Compound	Symmetry	System	Theory	Remark	Result
cyclic CH(CH3)CH2CH2CH2CH2 adsorbed on the Ir(111) surface	-	-	rev-vdW-DF2	-	change in zero-point energy upon adsorption -0.09 eV; net Bader charge of the adsorbate 0.09 e; work function shift on adsorption at 1 adsorbate per 1.03 nm² -0.86 eV; top harmonic vibrational frequency of the adsorbed species 2996 cm-1
4H-SiC	-	substitutional boron impurity at the silicon site, 4H polytype, charge 0, spin 1/2, on the hexagonal site of Si, about Cs symmetry	r²SCAN on HSE06 geometries	-	total boron spin population 0.02 electrons; total carbon spin population 0.93 electrons; total silicon spin population 0.05 electrons
splitting of the adsorbed amidinate complex Al(CH3CH(CH2)CH3)(Me-amd) into Al(Me-amd) and CH3CH(CH2)CH3 adsorbates on IrAl(110) terminated by aluminum and iridium	-	Me-amd: N,N'-dimethylacetamidinate	harmonic transition-state theory on rev-vdW-DF2	this method missed its lab check on barriers	log10 kf(200 °C) in s⁻¹ 4.1; log10 kf(300 °C) in s⁻¹ 5.8; log10 kf(400 °C) in s⁻¹ 7.0; log10 kb (s⁻¹ per site, unit coverages) at 300 °C 3.3
wurtzite Al0.75Sc0.25N with Hf on 6.25% of the cation sites and compensating vacancies on 2.08% of the cation sites	-	(0001) film at +2% biaxial strain, one quasi-random Al32Sc12Hf3N48 cell	r²SCAN+rVV10	-	(Z*11 + Z*22)/2 of N, mean, with axis 3 along c -2.74 e; Z*33(N), mean, with axis 3 along c -3.04 e
the gas-phase dissociation IrH(chd) → IrH + chd	-	chd: 1,3-cyclohexadiene	ωB97M-V//ωB97X-D3(BJ)	not checked against measurements	D_0 2.87 eV
interstitial N in the subsurface of Si-terminated tetragonal MoSi2(112)	-	the most weakly bound atom of an adsorbed layer of 4.8 N atoms/nm² (4 per cell), with the others left on the surface, most stable site 2.15 to 4.3 Å deep	rev-vdW-DF2	this method missed its lab check on pure metals	energy relative to the adsorbed state N* 2.64 eV
Cu(111) (clean surface)	-	reaction Hf(NO3)4 → HfN4O12* (with its ring open) at a full inhibitor layer of acetic acid (bound by AcOH → C2H3O2* + ½ H2; 6.7 per nm²), 1.48 nm² cell, gas at 10 Pa	transition-state theory on optB88-vdW//r²SCAN+rVV10	not checked against measurements; an unconfirmed saddle; the inhibitors move aside, over an unknown barrier; with estimated vibrations	Ea(from adsorbed state, 250 °C) in the Arrhenius rate law 1.02 eV; lg(k/s⁻¹) for the reaction starting from the adsorbed state, 250 °C 3.2; lg(k_rev/s⁻¹), T = 250 °C 0.3; log10(forward TOF / s⁻¹) at 250 °C, without the back reaction -3.9
Mo(110) (clean surface)	-	aniline adsorbed, 1.12 nm² cell, gas at 10 Pa	transition-state theory on r²SCAN+rVV10	-	log10(θ) at adsorption-desorption equilibrium for the intact molecule, 250 °C, reactions ignored 0.0
Ga-alloyed W(110), with a top-layer Ga fraction of 0.25	-	-	r²SCAN+rVV10	the added element's arrangement is assumed	d-band centroid of outermost-layer W measured from the Fermi level 0.07 eV
gas-phase reaction TiCl3(acac) → TiCl3 + acac	-	acac: acetylacetonato	PBE0-D3(BJ)	not checked against measurements	bond dissociation enthalpy, ΔH_298 360.4 kJ/mol; reaction entropy ΔSr (298 K, 1 bar) 209 J/(mol K)
reaction Rh(PF3)2(g) → Rh(PF3)(g) + PF3(g)	-	-	PBE0-D3(BJ)//ωB97X-D3(BJ)	not checked against measurements	D_0 1.58 eV
otherwise H-covered Si(001)-2×1	-	reaction GeH4(g) → GeH3* + H* (dissociative adsorption; GeH3 goes to the Ge atom and H to the Si atom) at the two atoms of one dimer (bare Si and bare Ge), 2.36 nm² cell	transition-state theory on r²SCAN+rVV10	this method missed its lab check on barriers	log10 of the rate constant in s⁻¹ from the adsorbed state at 800 °C 10.6; log10 of the rate constant in s⁻¹ from the adsorbed state at 1000 °C 10.9
rhombohedral YOF	R-3m	interstitial W	DFT-r2SCAN	this charge state isn't settled	minimum W–O interatomic distance in charge state +6 1.92 Å; minimum W–O interatomic distance in charge state +4 2.06 Å; minimum W–O interatomic distance in charge state +3 2.18 Å; minimum W–O interatomic distance in charge state +2 2.23 Å; minimum W–O interatomic distance in charge state +1 2.23 Å; minimum W–O interatomic distance in charge state 0 2.25 Å
gaseous TaF3Cl⁺	-	singlet, cation of: chlorotrifluorotantalum	ωB97X-D3(BJ)	-	zero-point energy 0.232 eV; harmonic wavenumber of the lowest-frequency vibration 154 cm-1; maximum harmonic vibrational wavenumber 793 cm-1
InGaZnO4	P2/m	Al on Ga's site next to Zn on Ga's site, Ga and Zn ordered in rows, charge 0, spin 1/2, about Cs symmetry, nucleus: Al with 5 O at 1.81 to 1.93 Å, part of the defect, 1.84 Å from the atom with the most spin	DD-PBE0 on HSE06 geometries	-	aluminum-27 nuclear quadrupole coupling eQV_zz/h 5.28 MHz; atomic spin population (Voronoi partitioning) -0.011 electrons
gas-phase SiH3⁺ formation via e⁻ + In(SiH3)3 → In(SiH3)2 + SiH3⁺ + 2e⁻	-	-	B2GP-PLYP-D3(BJ)//ωB97X-D3(BJ)	not checked against measurements	Eth (thermochemical, 0 K) 10.60 eV
Ge-doped m-Hf0.5Zr0.5O2 (P21/c), 3.12 cat% Ge	-	stress-free, one quasi-random Zr16Hf15GeO64 cell	DFT (LDA)	not checked against measurements	mean optical dielectric constant 5.14
bare W(110) versus amorphous SiO2 with 4.1 OH per nm²	-	initial uptake of Hf(NO3)4 after the inhibitor aniline (100 Pa; a layer with a one-molecule gap in each cell wherever it stays), precursor at 10 Pa	transition-state theory on r²SCAN+rVV10 (no better than guessing on published processes)	this method missed its lab check on sticking probabilities; first steps on ideal surfaces, not a film's selectivity; one patch of a glass that a learned potential made; the slab has a lower form; this approach missed its lab check on selectivity; uptake on W(110) may be too high	log10 uptake rate on W(110) minus log10 uptake rate on SiO2 at 250 °C 2.6; log10 uptake rate on W(110) minus log10 uptake rate on SiO2 at 350 °C 3.2
Hf(0001) surface	-	-	DFT-PBEsol	-	d-band centroid of outermost-layer Hf measured from the Fermi level 1.63 eV
HCl adsorbed on monolayer MoSe2 (freestanding)	-	coverage 0.66 per nm², intact	ωB97M-V//r²SCAN+rVV10	not checked against measurements	Ead (negative values indicate attraction to the surface) -0.16 eV
a-SiO_x with x = 1.5 (simulation cell: Si44O66)	-	reaction Si-Si + NH3 → Si-NH2 + H-Si of one molecule with one Si-Si bond, at the bond with the lowest transition state found	r²SCAN+rVV10	barely checked against measurements; the glass is a bond-switching model; probably about 0.2 eV too low, to judge by coupled cluster on molecules	Ea (from the molecule's lowest state next to the bond) 1.19 eV
β-Si3N4	P63/m	defect pair of a substitutional boron impurity at the silicon site and a substitutional carbon impurity at the silicon site, charge 0, spin 1/2, about C1 symmetry, nucleus: N with 3 Si at 1.75 to 1.76 Å, 2.78 Å from the atom with the most spin	r²SCAN on HSE06 geometries	-	CQ(¹⁴N) -1.86 MHz; atomic spin population (Voronoi partitioning) 0.077 electrons
Y,Sc-codoped t-Hf0.5Zr0.5O2 (P42/nmc) with 3.12% Y and 3.12% Sc on the cation sublattice and 1.56% of O sites vacant for charge compensation	-	stress-free, one quasi-random Hf15Zr15YScO63 cell	DFT-HSE06	not checked against measurements	mean optical dielectric constant 4.55
near-interface Si dangling bond with two O and one Si back-bonds at SiO2 on Si(110)	-	1.4 Å into the amorphous SiO2 from interface 1, total charge 0, reaction: Si• + HCl → Si-Cl + H	r²SCAN + harmonic transition-state theory	one path at one site in one model; only H's modes are counted, with one too many at the saddle; no tunnelling; not checked against measurements	deuterium kinetic isotope effect (kH/kD) on the forward rate constant at 125 °C 2.2; deuterium kinetic isotope effect (kH/kD) on the forward rate constant at 400 °C 1.4; hydrogen/deuterium rate ratio of the back reaction at 125 °C 0.9; hydrogen/deuterium rate ratio of the back reaction at 400 °C 0.9